First-principles data

## Ga4In2PSb5 (P3m1, No. 156)
SG4 results
C44: 22.36 GPa
Poisson's ratio (Hill): 0.288
empirically estimated Vickers hardness: 3.748 GPa
longitudinal sound velocity vl (polycrystalline): 3.893 km s⁻¹
S-wave velocity of the polycrystalline material: 2.126 km s⁻¹
Debye temperature from elastic constants: 229.9 K

## LiGdPtGe2 (I-4m2, No. 119)
SevenNet-l3i5 (machine-learned potential) results
C44: 39.88 GPa
Poisson's ratio (Hill): 0.350
longitudinal sound velocity vl (polycrystalline): 3.857 km s⁻¹
S-wave velocity of the polycrystalline material: 1.851 km s⁻¹
Debye temperature from elastic constants: 235.3 K

## Pb3W2N6 (I4/mmm)
SevenNet-l3i5 (machine-learned potential) results
C44: 16.01 GPa
Poisson's ratio (Hill): 0.387
longitudinal sound velocity vl (polycrystalline): 3.789 km s⁻¹
S-wave velocity of the polycrystalline material: 1.627 km s⁻¹
Debye temperature from elastic constants: 218.4 K

## FeGaSi (F-43m, No. 216)
PBEsol results
C44: 46.12 GPa
Poisson's ratio (Hill): 0.375
longitudinal sound velocity vl (polycrystalline): 5.865 km s⁻¹
S-wave velocity of the polycrystalline material: 2.624 km s⁻¹
Debye temperature from elastic constants: 368.2 K

## ordered In0.75Al0.25As0.5Sb0.5 (P3m1, No. 156)
MACE-MPA-0+D3(BJ) (machine-learned potential) results
C44: 15.36 GPa
Poisson's ratio (Hill): 0.339
empirically estimated Vickers hardness: 2.704 GPa
longitudinal sound velocity vl (polycrystalline): 3.719 km s⁻¹
S-wave velocity of the polycrystalline material: 1.837 km s⁻¹
Debye temperature from elastic constants: 197.8 K

## V2CSb (P63/mmc)
PET-OMat-S (machine-learned potential) results
C44: 61.56 GPa
Poisson's ratio (Hill): 0.319
longitudinal sound velocity vl (polycrystalline): 5.630 km s⁻¹
S-wave velocity of the polycrystalline material: 2.902 km s⁻¹
Debye temperature from elastic constants: 405.0 K

## ZrRu6Si4 (P-6m2)
MACE-MPA-0 (machine-learned potential) results
C44: 113.4 GPa
Poisson's ratio (Hill): 0.321
longitudinal sound velocity vl (polycrystalline): 6.436 km s⁻¹
S-wave velocity of the polycrystalline material: 3.305 km s⁻¹
Debye temperature from elastic constants: 453.7 K

## Ta2VN3 (P63/mmc, No. 194)
PET-MAD-S 1.6 (machine-learned potential) results
C44: 281.2 GPa
Poisson's ratio (Hill): 0.205
longitudinal sound velocity vl (polycrystalline): 6.899 km s⁻¹
S-wave velocity of the polycrystalline material: 4.201 km s⁻¹
Debye temperature from elastic constants: 639.5 K

## BaPd2Au4 (I4/mmm, No. 139)
PET-MAD-S 1.6 (machine-learned potential) results
C44: 21.18 GPa
Poisson's ratio (Hill): 0.383
longitudinal sound velocity vl (polycrystalline): 3.151 km s⁻¹
S-wave velocity of the polycrystalline material: 1.371 km s⁻¹
Debye temperature from elastic constants: 170.0 K

## SrCaAuSb (F-43m, No. 216)
PBEsol results
C44: 19.11 GPa
Poisson's ratio (Hill): 0.278
longitudinal sound velocity vl (polycrystalline): 3.420 km s⁻¹
S-wave velocity of the polycrystalline material: 1.897 km s⁻¹
Debye temperature from elastic constants: 208.7 K

## ordered In0.5Al0.25Ga0.25S (I-42m, No. 121)
HSE06 results
C44: 25.98 GPa
Poisson's ratio (Hill): 0.218
longitudinal sound velocity vl (polycrystalline): 4.187 km s⁻¹
S-wave velocity of the polycrystalline material: 2.515 km s⁻¹
Debye temperature from elastic constants: 291.2 K

## Y4AgGa (P4/mmm)
MACE-MPA-0 (machine-learned potential) results
C44: 32.14 GPa
Poisson's ratio (Hill): 0.294
longitudinal sound velocity vl (polycrystalline): 3.873 km s⁻¹
S-wave velocity of the polycrystalline material: 2.091 km s⁻¹
Debye temperature from elastic constants: 231.1 K

## Ag2ZrP2 (P-3m1, No. 164)
PET-OMat-S (machine-learned potential) results
C44: 52.77 GPa
Poisson's ratio (Hill): 0.310
longitudinal sound velocity vl (polycrystalline): 4.923 km s⁻¹
S-wave velocity of the polycrystalline material: 2.582 km s⁻¹
Debye temperature from elastic constants: 324.7 K

## FrOsF6 (R-3, No. 148)
PBEsol results
C44: 2.80 GPa
maximum site-projected spin moment: 1.587 Bohr magnetons
Poisson's ratio (Hill): 0.240
longitudinal sound velocity vl (polycrystalline): 1.622 km s⁻¹
S-wave velocity of the polycrystalline material: 0.949 km s⁻¹
Debye temperature from elastic constants: 116.8 K

## NiAg3 (P4/mmm)
EAM (force field) results
C44: 52.72 GPa
Poisson's ratio (Hill): 0.353
longitudinal sound velocity vl (polycrystalline): 3.988 km s⁻¹
S-wave velocity of the polycrystalline material: 1.900 km s⁻¹
Debye temperature from elastic constants: 253.1 K

## Sr2ScO4 (I4/mmm, No. 139)
PBEsol results
C44: 38.65 GPa
Poisson's ratio (Hill): 0.297
longitudinal sound velocity vl (polycrystalline): 6.221 km s⁻¹
S-wave velocity of the polycrystalline material: 3.340 km s⁻¹
Debye temperature from elastic constants: 453.5 K

## CaMnCoP2 (I-4m2)
PET-OMat-S (machine-learned potential) results
C44: 77.43 GPa
Poisson's ratio (Hill): 0.138
longitudinal sound velocity vl (polycrystalline): 5.888 km s⁻¹
S-wave velocity of the polycrystalline material: 3.816 km s⁻¹
Debye temperature from elastic constants: 508.1 K

## ordered Ba0.5Ca0.5F (R-3m, No. 166)
LDA results
C44: 20.82 GPa
Poisson's ratio (Hill): 0.339
longitudinal sound velocity vl (polycrystalline): 4.654 km s⁻¹
S-wave velocity of the polycrystalline material: 2.295 km s⁻¹
Debye temperature from elastic constants: 265.2 K

## ordered Sn0.5Ge0.5P0.5As0.5 (R3m, No. 160)
PBEsol results
C44: 30.36 GPa
directionally averaged bare plasma frequency: 4.953 eV
intraband plasma energy for polarisation parallel to the basal plane: 5.734 eV
bare c-axis plasma frequency ωp,c: 2.798 eV
direction-averaged ρλ: 17.43 10⁻¹⁶ Ω m²
in-plane ρ0 × λ (⊥ c): 13.36 10⁻¹⁶ Ω m²

## W2Nb3C5 (P-6m2, No. 187)
MACE-MPA-0 (machine-learned potential) results
C44: 102.8 GPa
Poisson's ratio (Hill): 0.333
longitudinal sound velocity vl (polycrystalline): 7.164 km s⁻¹
S-wave velocity of the polycrystalline material: 3.587 km s⁻¹
Debye temperature from elastic constants: 537.3 K

## Mo2Zn (P-3m1, No. 164)
SevenNet-l3i5 (machine-learned potential) results
C44: 27.44 GPa
Poisson's ratio (Hill): 0.407
longitudinal sound velocity vl (polycrystalline): 4.971 km s⁻¹
S-wave velocity of the polycrystalline material: 1.969 km s⁻¹
Debye temperature from elastic constants: 266.9 K

## ordered Zr0.5Ti0.5As (R-3m, No. 166)
PET-OMat-S (machine-learned potential) results
C44: 80.82 GPa
Poisson's ratio (Hill): 0.318
longitudinal sound velocity vl (polycrystalline): 5.330 km s⁻¹
S-wave velocity of the polycrystalline material: 2.755 km s⁻¹
Debye temperature from elastic constants: 344.3 K

## Ba2RuRhSi2 (P-4m2, No. 115)
PET-MAD-S 1.6 (machine-learned potential) results
C44: 16.60 GPa
Poisson's ratio (Hill): 0.217
longitudinal sound velocity vl (polycrystalline): 3.861 km s⁻¹
S-wave velocity of the polycrystalline material: 2.321 km s⁻¹
Debye temperature from elastic constants: 259.0 K

## ordered Cs0.5Rb0.5ZnAs (P-3m1, No. 164)
PET-OMat-S (machine-learned potential) results
C44: 10.21 GPa
Poisson's ratio (Hill): 0.236
longitudinal sound velocity vl (polycrystalline): 3.337 km s⁻¹
S-wave velocity of the polycrystalline material: 1.961 km s⁻¹
Debye temperature from elastic constants: 206.4 K

## Sc7GaN8 (P4/mmm)
PET-OMAD-S (machine-learned potential) results
C44: 162.3 GPa
Poisson's ratio (Hill): 0.179
longitudinal sound velocity vl (polycrystalline): 9.231 km s⁻¹
S-wave velocity of the polycrystalline material: 5.772 km s⁻¹
Debye temperature from elastic constants: 852.2 K

## MoRu3Ge2 (P4/mmm, No. 123)
PET-OMAD-S (machine-learned potential) results
C44: 116.4 GPa
Poisson's ratio (Hill): 0.302
longitudinal sound velocity vl (polycrystalline): 6.021 km s⁻¹
S-wave velocity of the polycrystalline material: 3.205 km s⁻¹
Debye temperature from elastic constants: 445.5 K

## MoCuAl (I4mm, No. 107)
PET-OMAD-S (machine-learned potential) results
C44: 101.5 GPa
Poisson's ratio (Hill): 0.354
longitudinal sound velocity vl (polycrystalline): 5.637 km s⁻¹
S-wave velocity of the polycrystalline material: 2.676 km s⁻¹
Debye temperature from elastic constants: 374.7 K

## ordered Mg2Si0.5Ge0.5 (R-3m, No. 166)
PBEsol results
C44: 45.73 GPa
Poisson's ratio (Hill): 0.177
longitudinal sound velocity vl (polycrystalline): 6.698 km s⁻¹
S-wave velocity of the polycrystalline material: 4.197 km s⁻¹
Debye temperature from elastic constants: 496.7 K

## SrGa2H2 (P-3m1, No. 164)
PET-OMAD-S (machine-learned potential) results
C44: 41.35 GPa
Poisson's ratio (Hill): 0.180
longitudinal sound velocity vl (polycrystalline): 4.342 km s⁻¹
S-wave velocity of the polycrystalline material: 2.713 km s⁻¹
Debye temperature from elastic constants: 360.9 K

## MgSc2Al (Fm-3m, No. 225)
PBEsol results
C44: 78.27 GPa
Poisson's ratio (Hill): 0.232
longitudinal sound velocity vl (polycrystalline): 6.628 km s⁻¹
S-wave velocity of the polycrystalline material: 3.915 km s⁻¹
Debye temperature from elastic constants: 473.9 K

## PtB (P-3m1, No. 164)
PET-OMAD-S (machine-learned potential) results
C44: 69.06 GPa
Poisson's ratio (Hill): 0.358
longitudinal sound velocity vl (polycrystalline): 4.353 km s⁻¹
S-wave velocity of the polycrystalline material: 2.046 km s⁻¹
Debye temperature from elastic constants: 303.7 K

## MgAuAs (P63mc, No. 186)
PET-MAD-S 1.6 (machine-learned potential) results
C44: 26.99 GPa
Poisson's ratio (Hill): 0.408